When ScPdAl in Pnma is calculated with r²SCAN, the occupied Pd d-band center is -4.09 eV.